- VTa2TiS8 [#10]: HSE03 net magnetic moment μ 0.12 μB per atom